Q: What does GGA-PBE give for lithium calcium germanate in I-42m (-0.5% biaxial strain in the (001) plane)?
A: The electron effective mass m* is 0.48 m0.